{"compound": "NdTaO4", "space_group": "C2/c", "system": "F on O's site", "method": "the study of a defect in HSE06 (on r²SCAN's structures)", "remark": "4f levels left out", "EC − ED of the dopant (HSE06) [eV]": 0.89, "HSE06 defect acceptor level above the VBM [eV]": 4.95}